Calculated properties

When the etch step H2O2(g) → H2O (near the surface, with no covalent bond to it) + O (on the site's own Ge and its neighbour Si), with the surface's Ge-Si (the named bond) parted (the first reaction of H2O2 near the Ge-Si dimer bond of (*Si)2(*SiH)GeH; Ge in place of the reacting Si atom) on mono-H-terminated Si(100)-(2×1) (one H bonded to each dimer atom) (1.18 nm² cell) is calculated with transition-state theory on rev-vdW-DF2//r2SCAN+rVV10 (remark: r2SCAN+rVV10 missed its lab check on barriers; another bond may react more easily), the log10 of the rate of passing over the activation barrier in s⁻¹ per available site, gas reactant at 1 Torr, 25 °C is -3.8, the log10 of the rate of passing over the activation barrier in s⁻¹ per available site, gas reactant at 1 Torr, 250 °C is -1.1, the log10 of the rate of passing over the activation barrier in s⁻¹ per available site, gas reactant at 1 Torr, 600 °C is 0.5, the log10 k_ads→TS (s⁻¹) at 25 °C, adsorbed state as reactant is 3.1 and the log10 k_ads→TS (s⁻¹) at 250 °C, adsorbed state as reactant is 6.8.